According to r²SCAN molecular dynamics, one impact of a neutral 50 eV Ar atom on F-passivated 2×1 Si(100) surface with each dimer atom capped by a single F (incident at 75° from the normal, on a line that passes 0.63 Å from F 1.5 Å above the top and 1.83 Å from F 1.5 Å above the top, slab at 0 K) (remark: not checked against measurements; one trajectory, not a mean) has an Ar kinetic energy after reflection of 22.31 eV, an Ar energy retention on reflection of 44.6 %, an Ar reflection angle (from the surface normal) of 67 deg, a deflection angle of the reflected Ar from its incoming direction of 38 deg, a rotational and vibrational kinetic energy of the SiF ejected from the front (as it comes clear) of 0.95 eV and an energy along the normal that the SiF ejected from the front lacks to escape of 0.23 eV. According to r²SCAN molecular dynamics, one impact of a neutral 25 eV Ar atom on hydroxylated (0001) surface of α-Al2O3, with 15.3 nm⁻² bridging OH (incident at 0° to the surface normal, trajectory 1.44 Å from H (height 0.8 Å above the top) and 0.95 Å from a top-level O, 0 K slab) (remark: not checked against measurements; the total energy wasn't well conserved; one trajectory, not a mean) has an Ar kinetic energy after reflection of 4.54 eV and an Ar energy retention on reflection of 18.1 %.